First-principles data

Within optB88-vdW, metallic silver (Ag) (#225) (remark: doubtful) is found to have a density of states within about 0.2 eV of the Fermi level of 0.273 states/eV per atom.
Cd2Hg2Se3Te (Pm) (+4.5% shear strain between [100] and [001]) was studied in revPBE, where its calculated band gap equals 0.0 eV.
ordered Sn$_{0.2}$Si$_{0.8}$ (#8) (+0.5% (010) biaxial strain) was studied in MACE-MPA-0 (machine-learned potential), where its energy relative to the unstrained cell equals 0.509 meV/atom and its mean in-plane stress, positive in tension equals 0.714 GPa.
Pt$_{3}$SeS$_{5}$ (#156) (+3% (0001) biaxial strain) was studied in rev-vdW-DF2, where its strain normal to the (0001) plane equals -5.279 %.